Cs2KSb in P63/mmc, temperature: 300 | r2SCAN+rVV10 | r2SCAN BTE lattice thermal conductivity along c at room temperature: 0.66 W/m·K